{"formula": "ThRhBi", "sg": "F-43m", "xc": "r2SCAN+rVV10", "mass per unit volume [g/cc]": 11.67, "decomposition energy (negative if stable) [meV per atom]": -198, "E_coh [eV per atom]": 5.87}
{"formula": "CsAg₃Te₂", "sg": "P1̄", "case": "nonmagnetic calculation", "xc": "r2SCAN+rVV10", "mass per unit volume [g/cc]": 6.70, "E_coh [eV per atom]": 3.03}
{"formula": "CaCuF4", "sg": "I4/mcm", "xc": "DFT (r2SCAN)", "mass per unit volume [g/cc]": 3.99, "decomposition energy (negative if stable) [meV per atom]": -14, "E_coh [eV per atom]": 4.64}
{"formula": "wolframite-type iron tungstate", "measured": "density = 7.5 g/cm³ (ferberite, specific gravity)", "xc": "r2SCAN+U", "mass per unit volume [g/cc]": 7.46, "decomposition energy (negative if stable) [meV per atom]": -83}
{"formula": "YFe₄Ge₂", "sg": "P4₂/mnm", "case": "nonmagnetic calculation", "xc": "DFT (r2SCAN)", "mass per unit volume [g/cc]": 7.94, "E_coh [eV per atom]": 4.28, "Fermi-level density of states [per eV per atom]": 1.652}
{"formula": "Ba₂Cu(PO₄)₂", "sg": "C2/m", "xc": "DFT (r2SCAN)", "mass per unit volume [g/cc]": 4.21, "decomposition energy (negative if stable) [meV per atom]": -9, "E_coh [eV per atom]": 5.56}
{"formula": "Cs₂FeF₄", "sg": "I4/mmm", "xc": "r2SCAN+U", "mass per unit volume [g/cc]": 4.85, "decomposition energy (negative if stable) [meV per atom]": -39}
{"formula": "ZnCoW2O8", "sg": "P2", "xc": "r2SCAN+U", "mass per unit volume [g/cc]": 7.82, "decomposition energy (negative if stable) [meV per atom]": 0}
{"formula": "Rb₅GaSe₄", "sg": "P2₁/m", "xc": "DFT (PBE)", "mass per unit volume [g/cc]": 3.43, "decomposition energy (negative if stable) [meV per atom]": 49, "E_coh [eV per atom]": 2.72}
{"formula": "V₅O₃", "sg": "I4/mmm", "xc": "DFT (r2SCAN)", "mass per unit volume [g/cc]": 5.83, "E_coh [eV per atom]": 5.63}
{"formula": "ZrCo₆Ga₆", "sg": "Immm", "xc": "DFT (r2SCAN)", "mass per unit volume [g/cc]": 8.26, "decomposition energy (negative if stable) [meV per atom]": -10, "E_coh [eV per atom]": 4.22, "Fermi-level density of states [per eV per atom]": 0.25}
{"formula": "Tl₃Au₄Te₃", "sg": "P1̄", "xc": "DFT (PBEsol)", "mass per unit volume [g/cc]": 10.69, "Fermi-level density of states [per eV per atom]": 0.20}
{"formula": "Rb2Na3(N3)5", "sg": "P-1", "xc": "DFT (r2SCAN)", "mass per unit volume [g/cc]": 2.26, "E_coh [eV per atom]": 3.96}
{"formula": "BeCrVO₄", "sg": "Pnma", "xc": "DFT (r2SCAN)", "mass per unit volume [g/cc]": 4.57, "decomposition energy (negative if stable) [meV per atom]": 15, "E_coh [eV per atom]": 5.99}
{"formula": "Cs₂LiCoCl₆", "sg": "P3̄m1", "xc": "r2SCAN+rVV10", "mass per unit volume [g/cc]": 3.56, "decomposition energy (negative if stable) [meV per atom]": -23, "E_coh [eV per atom]": 3.41}
{"formula": "Nowotny–Juza lithium zinc phosphide", "xc": "DFT (r2SCAN)", "mass per unit volume [g/cc]": 3.69, "decomposition energy (negative if stable) [meV per atom]": -132}
{"formula": "MnOsAl", "sg": "P3m1", "xc": "DFT (r2SCAN)", "mass per unit volume [g/cc]": 11.13, "E_coh [eV per atom]": 5.35, "Fermi-level density of states [per eV per atom]": 0.25}
{"formula": "Tl₂VCl₅", "sg": "P4/mmm", "xc": "r2SCAN+U", "mass per unit volume [g/cc]": 4.53, "decomposition energy (negative if stable) [meV per atom]": 1}
{"formula": "CsPt₂Zn₂", "sg": "I4/mmm", "xc": "DFT (r2SCAN)", "mass per unit volume [g/cc]": 10.11, "E_coh [eV per atom]": 3.19, "Fermi-level density of states [per eV per atom]": 0.31}
{"formula": "LiAgNi₂F₆", "sg": "Immm", "xc": "DFT (PBEsol)", "mass per unit volume [g/cc]": 5.20}
{"formula": "BiCdO₂Br", "sg": "Amm2", "xc": "r2SCAN+rVV10", "mass per unit volume [g/cc]": 7.24, "decomposition energy (negative if stable) [meV per atom]": 14, "E_coh [eV per atom]": 3.48}
{"formula": "KVWBr₆", "sg": "P3", "xc": "r2SCAN+U", "mass per unit volume [g/cc]": 4.07, "decomposition energy (negative if stable) [meV per atom]": 14}
{"formula": "PtCd₃Zn", "sg": "Cmcm", "xc": "DFT (r2SCAN)", "mass per unit volume [g/cc]": 8.74, "decomposition energy (negative if stable) [meV per atom]": 32, "E_coh [eV per atom]": 2.33, "Fermi-level density of states [per eV per atom]": 0.21}
{"formula": "BaAl₂O₄ (barium aluminate)", "sg": "I4̄", "measured": "BaAl2O4 (P63): density = 3.99 g/cm³", "xc": "DFT (r2SCAN)", "mass per unit volume [g/cc]": 3.79, "decomposition energy (negative if stable) [meV per atom]": 55, "E_coh [eV per atom]": 6.21}
{"formula": "Pr₂ZnO₄", "sg": "Cmce", "xc": "DFT (r2SCAN)", "mass per unit volume [g/cc]": 7.12}
{"formula": "Rb₂SnCl₆ (rubidium hexachlorostannate)", "sg": "Fm3̄m", "xc": "r2SCAN+rVV10", "mass per unit volume [g/cc]": 3.32, "decomposition energy (negative if stable) [meV per atom]": -162, "E_coh [eV per atom]": 3.28}
{"formula": "LuMn₆Ge₆", "sg": "P6/mmm", "xc": "DFT (PBE)", "mass per unit volume [g/cc]": 8.35, "decomposition energy (negative if stable) [meV per atom]": -62, "E_coh [eV per atom]": 4.14, "Fermi-level density of states [per eV per atom]": 0.29}
{"formula": "Tl3Bi2Mn2Cl13", "sg": "P1", "xc": "DFT (r2SCAN)", "mass per unit volume [g/cc]": 3.96, "decomposition energy (negative if stable) [meV per atom]": 32, "E_coh [eV per atom]": 3.01}
{"formula": "Li₁₆CaMg₁₂", "sg": "I4̄3m", "xc": "DFT (r2SCAN)", "mass per unit volume [g/cc]": 1.18, "decomposition energy (negative if stable) [meV per atom]": 51, "E_coh [eV per atom]": 1.65, "Fermi-level density of states [per eV per atom]": 0.47}
{"formula": "Hf₃Zr₂FeSn₃", "sg": "P6₃/mcm", "xc": "DFT (r2SCAN)", "mass per unit volume [g/cc]": 10.05, "decomposition energy (negative if stable) [meV per atom]": 46, "E_coh [eV per atom]": 5.43, "Fermi-level density of states [per eV per atom]": 0.59}
{"formula": "MnZr(BO₃)₂", "sg": "R3̄", "xc": "DFT (PBE)", "mass per unit volume [g/cc]": 4.13, "decomposition energy (negative if stable) [meV per atom]": 21, "E_coh [eV per atom]": 6.62}
{"formula": "SnGe2O6", "sg": "P42/mnm", "xc": "DFT (r2SCAN)", "mass per unit volume [g/cc]": 6.51, "decomposition energy (negative if stable) [meV per atom]": 36, "E_coh [eV per atom]": 4.92}